crystal  case  method  remark  result
amorphous In-Ga-Zn oxide (In:Ga:Zn = 4:2:3)  In atom (neighbours O at 2.06, 2.09, 2.25 and 2.49 Å; H at 1.82 Å; nearest metal Zn at 3.28 Å; 1.82 Å from the defect) at interstitial H (charge -1; as H on metal; nearest metals In at 1.8 Å, In at 2.0 Å, Ga at 2.8 Å, Zn at 3.3 Å and Zn at 3.4 Å)  r²SCAN  such values missed their lab check, which had only other elements; a learned potential made the glass; usually not the lowest form at this charge; includes a lasting rearrangement of the glass  nuclear quadrupole interaction constant C_Q(¹¹⁵In) 328 MHz; η (EFG) 0.65
silicon (space group Fd-3m) substitutionally doped with gallium to 2.3×10²⁰ atoms/cm³ (0.463 atomic percent)  non-SOC calculation, ordered array of neutral impurities, host at its undoped r2SCAN lattice constants  TASK on r²SCAN geometries  the same calculation in HSE06 missed its lab check  theoretical E_g(doped) − E_g(undoped), taken between host-like band edges -0.038 eV